Calculated properties

tetragonal Zr3SiO8 in I-42m, No. 121; DFT-HSE06; calculated lowest direct bandgap: 5.88 eV
orthorhombic Mg3Nb2O8 in Cmce, No. 64; DFT-HSE06; calculated lowest direct bandgap: 6.18 eV